Calculated properties

freestanding (111)-oriented ZrO2 thin film 10 cation layers thick, cut from the ferroelectric orthorhombic Pca2_1 phase, polar axis c, bare
functional: PBEsol on r²SCAN+rVV10 geometries
remark: not checked against measurements; it may have no barrier to the lower form; only metastable
E_vac(P+ face) − E_vac(P− face): -2.98 eV

freestanding (001)-oriented Hf0.5Zr0.5O2 thin film 6 cation layers thick, cut from the ferroelectric orthorhombic Pca2_1 phase, polar axis c, Hf and Zr in alternate planes, with 4 H2O taken up on each face per 26 Å² cell, faces named by its polarization as cut
functional: HSE06 on r²SCAN+rVV10 geometries
remark: not checked against measurements; the film left that phase as it relaxed, and what it became depends on the search; some molecules are loosely bound and turn easily; sensitive to the arrangement of H
E_vac(P+ face) − E_vac(P− face): -1.54 eV

substrate-free film of 6 cation layers cut parallel to (0001) from a wurtzite-type GaN crystal (P63mc), 2×2 cell, with 1 × (Cl⁻ added on the positive face and H⁺ added on the negative face) per 35 Å² cell
functional: PBEsol on r²SCAN+rVV10 geometries
remark: not checked against measurements; unsure, as the film's gap is nearly or fully closed in r2SCAN+rVV10; without spin, though a triplet is lower in r2SCAN+rVV10; it may have no barrier to the lower form; sensitive to the arrangement of H; only metastable
E_vac(P+ face) − E_vac(P− face): -0.73 eV

a free-standing (111) film of 10 cation layers cut from polar orthorhombic (Pca21) HfO2, polar axis c, with 4 H2O taken up on each face and 1 × (H⁺ taken off on the positive face and H⁺ added on the negative face) per 45 Å² cell
functional: LDA on r²SCAN+rVV10 geometries
remark: not checked against measurements; some molecules are loosely bound and turn easily; sensitive to the arrangement of H
E_vac(P+ face) − E_vac(P− face): 1.19 eV